We ran r²SCAN+rVV10 on B2H6 adsorbate on a substrate-free MoS2 monolayer (intact molecule, surface coverage 0.72 nm^-2) and found that its deformation energy of the surface is 0.00 eV, its deformation energy of the adsorbate is 0.00 eV, its interaction energy of the deformed adsorbate and surface is -0.21 eV and its nonlocal dispersion term of the adsorption energy is -0.16 eV.